Calculated properties

carbon dioxide (space group C2), -4.5% isotropic strain within the (001) plane by DFT (PBEsol) → longest C–X distance (X = first-shell neighbor) 1.411 Å, strain along the (001) plane normal 3.268 %
Ti₈CN₃ (space group C222), +2.4% isotropic strain within the (001) plane by r2SCAN meta-GGA → longest C–X distance (X = first-shell neighbor) 2.101 Å, strain along the (001) plane normal -1.716 %
Si₄C (space group C2/m), under 9 GPa by DFT (PBEsol) → longest C–X distance (X = first-shell neighbor) 1.902 Å, change in cell volume -7.182 %
Ge2COS (space group Cc), +0.75% biaxial strain in the (001) plane by DFT (PBE) → longest C–X distance (X = first-shell neighbor) 1.894 Å, strain along the (001) plane normal -0.144 %
TaNb₂CN₂ (space group Immm) by DFT (PBEsol) → longest C–X distance (X = first-shell neighbor) 2.199 Å
Ti₃CN₂ (space group Immm), +1.2% isotropic strain within the (010) plane by r2SCAN meta-GGA → longest C–X distance (X = first-shell neighbor) 2.139 Å, strain along the (010) plane normal -0.490 %
WMo3C4 (space group Imm2) by DFT (PBEsol) → longest C–X distance (X = first-shell neighbor) 2.191 Å
SiCO₄ (space group P2₁), +0.8% isotropic strain within the (010) plane by r2SCAN meta-GGA → longest C–X distance (X = first-shell neighbor) 1.391 Å, strain along the (010) plane normal -0.151 %